Calculated properties

PBE gives PdNiGe (P3m1) (+1.6% biaxial strain in the (0001) plane) an atomic volume of 14.2 Å³ per atom. PET-MAD-S 1.6 (machine-learned potential) gives rhombohedral InGa₂AlSe₆ (#146) (under biaxial strain of +1.6% in the (0001) plane, other dimensions fixed) a strain energy Es of 6.077 meV atom⁻¹ and an average in-plane normal stress (+ tensile, − compressive) of 2.643 GPa.